Computed values

LaSbS2Br2 (P2_1/c, no. 14), S-on-Br antisite defect, 4e site at (0.42, 0.12, 0.37), most favorable growth conditions for the defect
functional: r2SCAN+rVV10 with HSE06 band edges
formation energy with Fermi level in mid gap: 0.53 eV